1. cristobalite-like GeSe2 in I-42d, Bi on Se's site: HSE (remark: not checked against measurements) 0–0 transition energy for hole capture starting from charge state -1 1.77 eV, Franck-Condon shift d_FC for capture of a hole by a center of charge -1 0.52 eV, average phonon energy ⟨ħω⟩ for hole trapping at a defect of charge -1 14 meV, lower bound on the Huang–Rhys factor S for hole capture in charge state -1 36.1, classical barrier height E_b for nonradiative h⁺ capture at q = -1 0.76 eV, PL band maximum ħω_max for radiative capture of a VBM hole in charge state -1 1.25 eV